{"formula": "BaHfSe3", "sg": "No. 2", "xc": "PBEsol", "energy of formation [eV/atom]": -1.63}
{"formula": "Co2B", "sg": "No. 140", "case": "Mo(Co) defect, sublattice concentration 1/16", "xc": "PBEsol", "density of states within about 0.4 eV of the Fermi level [states/eV per atom]": 1.003, "spin polarisation near the Fermi level [%]": -38.81, "net spin moment of the cell [μB]": 11.53, "largest spin moment on one atom [μB]": 1.338}
{"formula": "H2MgHgO2F2", "sg": "No. 6", "xc": "PBEsol", "energy of formation [eV/atom]": -1.76}
{"formula": "TaCo2", "sg": "No. 63", "xc": "PBEsol", "net moment [μB/atom]": 0.00}
{"formula": "LaScSn6", "sg": "P4/mmm", "case": "neutral Sc-on-Sn antisite (next to 4 Sc and 8 Sn), 32-atom cell", "xc": "r2SCAN", "mean outward shift of the defect site's first shell of neighbours [Å]": -0.010, "largest shift of a host atom [Å]": 0.198}
{"formula": "NbW2(0001) surface", "sg": "No. 164", "case": "film thickness 11.0 Å", "xc": "LDA", "work function [eV]": 3.75}
{"formula": "NaMgSO4F", "sg": "C2/c", "case": "neutral Mg-on-S antisite, 32-atom cell", "xc": "N12", "net spin moment of the cell [μB]": 1.999, "largest spin moment on one atom [μB]": 0.624, "median energy of the optical transitions [eV]": 9.531}
{"formula": "Zr4CuGa(101) surface", "sg": "No. 124", "case": "film thickness 4.1 Å", "xc": "EV93", "density of states within about 0.2 eV of the Fermi level [states/eV per atom]": 1.242}